Simulation summary

- PbAs2O6 (P-31m), under 7.5 GPa: GGA-PBEsol lattice constant a 4.856 Å, lattice constant c 5.297 Å, density 6.955 g/cm³, mean distance to the nearest neighbour 1.903 Å, shortest distance from O to its first shell of neighbours 1.832 Å, longest distance from O to its first shell of neighbours 1.832 Å [experimental value: PbAs2O6 (P-31m) at ambient pressure: density 6.42 g/cm³ (288 K, specific gravity 15/15 C, crystalline salt); PbAs2O6 (PbSb2O6 type, P-31m) at ambient pressure: a = 4.87, c = 5.49 Å]
- WMoTe4, sheet, +1.6% biaxial strain in its plane: HSE06@PBE (remark: doubtful: the k-points may have missed a band edge, or a crossing of bands) theoretical smallest direct gap 1.357 eV